When diffusion of interstitial Cr in rock salt magnesium monoxide (path: the lowest for long-range travel, charge +1) is calculated with DFT (r2SCAN) (remark: the supercell may bias an open shell's anisotropy; not checked against measurements), the activation energy for migration under hydrostatic strain, volume change -1.5% is 0.443 eV, the activation energy for migration under hydrostatic strain, volume change +1.5% is 0.429 eV, the activation energy for migration in the most favorable orientation, (001) biaxial strain of -2% is 0.359 eV, the activation energy for migration in the most favorable orientation, (001) biaxial strain of +2% is 0.262 eV, the E_m under [110] uniaxial stress at -1% strain (most favourable orientation) is 0.407 eV and the E_m under [110] uniaxial stress at +1% strain (most favourable orientation) is 0.359 eV.
We ran RPBE on r2SCAN geometries on the recoil ejection of AlO from the surface of initially bare Al(111), then modified (added O: 3.6 per nm²) (kick along the outward normal to the group AlO as a whole with ligands that it shared with its neighbours, which has 6 Al-Al, 1 Al-O and 2 O-Al bonds to the surface and whose Al lies 0.61 Å below the highest atom, 0.83 nm² cell at 0 K) (remark: the same calculation in r2SCAN missed its lab check on differences between elements' cohesive energies) and found that its energy cost of removing a neutral AlO group with both fragment and surface held rigid is 6.44 eV.
When the reaction Rh(CH2CHCHCH2)(Cp)* → Rh(Cp)* + CH2CHCHCH2* on Rh(111) precovered with 1.9 (Cp) per nm² (simulation cell of 1.57 nm² in the surface plane) is calculated with RPBE//rev-vdW-DF2 (remark: the barrier may be too high, as the path starts above the reactants' lowest state; DFT didn't follow the whole path; the clean surface's value is doubtful; it binds differently on the clean surface), the transition-state energy relative to that on the clean surface, both referenced to the gas phase is 2.91 eV.
We ran optB86b-vdW on r2SCAN geometries on Li diffusing by the vacancy mechanism in trinickel silicide (Ni₃Si) (space group No. 221) (substituting for Ni, as a complex with a vacant Ni site) (remark: not checked against measurements) and found that its impurity–vacancy binding energy (positive if attractive) is 0.04 eV.
We ran r2SCAN+rVV10//rev-vdW-DF2 on the elementary step Cu(hfac)(cod)* → Cu(cyclo[CCH₂CH₂CHCHCH₂CH₂CH])(hfac)* + H* on θ-CuAl₂(001) (Al termination) precovered with 3.8 CH₃/nm² (1.83 nm² cell, cod: 1,5-cyclooctadiene, hfac: hexafluoroacetylacetonate) (remark: the same calculation in rev-vdW-DF2 missed its lab check on clean surfaces' barriers; the surface itself rearranges; a bond is so stretched that an adsorbate may be little more than its pieces; an adsorbed state may be short-lived; it may split as it lands; the search may have missed a lower arrangement of the layer; the barrier may be too low, as DFT didn't follow the whole path) and found that its transition-state energy relative to the adsorbed reactant is 1.31 eV.
We ran r2SCAN+rVV10 on the reaction Ge(acac)3* + Hacac(g) → Ge(acac)4* + H* (on O) at a top Ge atom (originally bonded to 5 O) on adsorbate-free rutile-type GeO₂(110) (lateral cell area of 1.43 nm²) (remark: not checked against measurements; crowded by its periodic images; sensitive to the slab's thickness) and found that its energy change on ligand uptake is -0.32 eV.
When H interstitial in an amorphous In-Sc mixed oxide (In:Sc = 5:1 by moles of metal) (-1 charge state, H–In bond lengths 1.93 Å and 2.00 Å, shortest H···O distance 2.42 Å) is calculated with DFT (r2SCAN) (remark: a learned potential made the glass; this method's wavenumbers just missed their lab check), the highest hydrogen mode frequency, harmonic is 1453 cm-1 and the q_Bader(H) is -0.50 e.
When an ordered monolayer of the thiol C2H6S (R-SH → RS* + H*, R = ethyl, H* on a surface anion) on bare wurtzite ZnO(101̄0) (coverage 3.98 molecules nm⁻², 2 per surface cell) is calculated with r2SCAN+rVV10 on rev-vdW-DF2 geometries (remark: not checked against measurements), the ΔE_rxn per molecule (vs uncoated surface + gas, negative if favourable) is -2.11 eV.